orthorhombic IrLu2La4Te2 (space group Amm2, #38) by GGA-PBEsol => mean nearest-neighbour (NN) distance of lutetium for a coordination number of 2 3.219 angstrom